{"formula": "monoclinic In5Ag2", "sg": "C2/m", "xc": "DFT-PBEsol", "lattice constant a [Å]": 10.07, "lattice constant b [Å]": 4.344, "lattice constant c [Å]": 7.205, "density [g/cm³]": 8.448, "mean distance to the nearest neighbour [Å]": 3.057, "β of the conventional cell [°]": 99.97}
{"formula": "Ge5Si3", "sg": "Cm", "xc": "DFT-PBE", "lattice constant a [Å]": 27.16, "lattice constant b [Å]": 3.983, "lattice constant c [Å]": 6.883}
{"formula": "2H-WS2", "sg": "P63/mmc", "case": "P at the S position (PS), 1-in-16 doping, with +2% equibiaxial strain parallel to (0001)", "xc": "PBE+D3(BJ)", "lattice constant a [Å]": 3.217, "lattice constant c [Å]": 11.91, "mean distance from the doped site to its 3 nearest neighbours [Å]": 2.426, "change in volume per atom [%]": -1.180}
{"formula": "FeRu3", "sg": "P63/mmc", "xc": "DFT-PBEsol", "lattice constant a [Å]": 5.274, "lattice constant c [Å]": 4.149, "density [g/cm³]": 11.93, "mean distance to the nearest neighbour [Å]": 2.555, "shortest distance between two atoms [Å]": 2.555}
{"formula": "monoclinic HgCd5Se3Te3", "sg": "Cm", "xc": "DFT-PBEsol", "lattice constant a [Å]": 7.697, "lattice constant b [Å]": 13.33, "lattice constant c [Å]": 7.700, "density [g/cm³]": 6.163, "mean distance to the nearest neighbour [Å]": 2.675, "β of the conventional cell [°]": 109.5}
{"formula": "Ge3Si3N8", "sg": "C2", "case": "Sb substituting for Ge (site 1 of 2), 1 in 6", "xc": "DFT-r2SCAN", "lattice constant a [Å]": 9.401, "lattice constant b [Å]": 6.714, "lattice constant c [Å]": 6.598, "mean distance from the doped site to its 4 nearest neighbours [Å]": 2.084, "change in volume per atom [%]": 3.594}
{"formula": "InZr2N MAX phase", "measured": "a = 3.27, c = 14.83 Å (MAX phase)", "xc": "DFT-PBEsol", "lattice constant a [Å]": 3.263, "lattice constant c [Å]": 14.80}
{"formula": "TaNb3P4", "sg": "C2", "xc": "DFT-PBEsol", "lattice constant a [Å]": 4.692, "lattice constant b [Å]": 11.28, "lattice constant c [Å]": 4.692}